| Compound | Symmetry | Case | Method | Remark | Result |
|---|---|---|---|---|---|
| intermetallic Ni7Au2 | P-31m, no. 162 | neutral Ni antisite on the Au site (NiAu), 27-atom cell | LDA | - | N(E) within ~0.4 eV of EF 1.637 states/eV per atom; spin polarization around the Fermi energy -59.52 %; total spin magnetic moment of the cell 12.87 μ_B; largest on-site spin moment 0.648 μ_B |
| intermetallic BaPtBi | P-6m2, no. 187 | La substitutional on Ba (LaBa), 1 in 8 | r2SCAN | - | ΔE_sub -0.35 eV |
| Sr3Fe2GaO9 (strontium iron gallium oxide) | P-3m1, no. 164 | neutral missing Sr atom (VSr) (site 1 of 2), 45-atom cell | MS0 | - | N(E) within ~0.4 eV of EF 0.161 states/eV per atom; spin polarization around the Fermi energy -11.99 %; total spin magnetic moment of the cell 19 μ_B; largest on-site spin moment 2.559 μ_B |
| Ba2Au4Zn3Ga | P-4m2 | neutral Zn vacancy (5-fold site), 30-atom cell | PBEsol | - | N(E) within ~0.4 eV of EF 0.450 states/eV per atom |
| ordered Cd0.2Zn0.8Se0.8Te0.2 | I-4m2, no. 119 | (100) face, 4.1 Å film | r2SCAN | - | calculated Eg (direct) 2.333 eV |
| intermetallic CoCu2Al2 | I4mm, no. 107 | (110) face, 6.3 Å film | HISS | - | N(E) within ~0.2 eV of EF 0.234 states/eV per atom; largest on-site spin moment 1.878 μ_B |
| AgAuS2 (silver gold sulfide) | C2/m, no. 12 | neutral native Ag interstitial (Ag_i), 36-atom cell, from the pure elements | r2SCAN+rVV10+SOC | doubtful: it includes the strain energy of another functional's geometry | E_form 0.33 eV |
| intermetallic IrCo4Ni2 | R3m, no. 160 | - | MACE-MPA-0 (machine-learned potential) | - | Hill-averaged shear modulus GH 111.5 GPa; E_VRH 286.4 GPa; elastic modulus C11 413.2 GPa; elastic modulus C12 164.2 GPa; elastic modulus C13 114.6 GPa; elastic modulus C33 383.1 GPa |